Simulation summary

Compound & Space group & System & Functional & Remark & Result \\
\hline
reaction Si3H8* + Cl* -> SiH3SiH2SiH2* + HCl* on silicon-terminated TaSi2(10-12) precovered with 7.9 Cl/nm² & - & 1.53 nm² of surface per periodic cell & rev-vdW-DF2 & this method missed its lab check on clean surfaces' barriers; the surface itself rearranges; the layer rearranges into a lower form than its reference; an adsorbed state may be short-lived; it may split as it lands; the layer has a lower arrangement that the search missed; the barrier may be too high, as the path starts above the reactants' lowest state; the layer rearranges into a higher form than its reference, and a lower one may exist; may include a further rebuilding of the surface & E_TS − E_IS, with the reactants adsorbed separately as the initial state 2.27 eV \\
(0001) face of wurtzite-structure ZnO after hydroxylation, carrying 5.6 OH bridges per nm² & - & surface O atom (bonded to 2 H and Zn; donating 2 H bonds to F; 0.6 Å above the adsorbate-free surface's top heavy atom) beside reacted NF3 (split into NO (with O from the slab, on O) and 3 × F (on Zn)), at a coverage of 0.92/nm² & r2SCAN ΔSCF on r2SCAN+rVV10 geometries & its lab check passed, but had no case like this; the slab has an unscreened polarization field; other products may be lower & O 1s core-level shift from the substrate line (final-state part only) 2.01 eV \\
reaction Sc(Me-amd)3* → Sc(Me-amd)2* + Me-amd* on Al/Sc-terminated Al3Sc(111) precovered with 2.0 Me-amd per nm² & - & 2.03 nm² cell, Me-amd: N,N'-dimethylacetamidinate & harmonic transition-state theory on r2SCAN+rVV10//rev-vdW-DF2 & the same calculation in rev-vdW-DF2 missed its lab check on clean surfaces' barriers; the layer rearranges into a higher form than its reference, and a lower one may exist; any barrier to entering the layer is left out; may be too fast, as any rise to the separated fragments isn't counted & log10 of the unblocked reaction probability per gas-surface encounter at 300 °C (no blocking by the layer) -13.8 \\
SiC & P63mc & N on Si's site at the Si core of the basal 90° Shockley partial, 4H polytype, Burgers vector 1/3⟨1-100⟩, line along ⟨11-20⟩, glide plane (0001), core structure: glide set, with the double-period reconstruction, one defect per 12.3 Å of line & HSE06 on r2SCAN geometries & the same calculation in r2SCAN missed its lab check in Si & binding energy to the dislocation (positive = attractive) for a mid-gap Fermi level, charge state 0 at the core and +1 in the bulk 3.10 eV; segregation energy to the dislocation for charge state +1, sign chosen so that positive means attraction 2.72 eV; segregation energy to the dislocation for charge state 0, sign chosen so that positive means attraction 3.36 eV; segregation energy to the dislocation for charge state -1, sign chosen so that positive means attraction 3.60 eV \\